| Compound | Space group | Functional | Zero-frequency electronic refractive index | High-frequency relative permittivity | Index of refraction at 589 nm | Zero-frequency electronic birefringence Δn(0) | 589 nm birefringence | Direct-transition absorption onset at α = 1 × 10⁴ cm⁻¹ [eV] |
|---|---|---|---|---|---|---|---|---|
| Cr4OF11 | P-1, No. 2 | r²SCAN+U shifted to the HSE06 gap | 1.76 | 3.10 | 1.84 | 0.323 | 0.468 | 2.77 |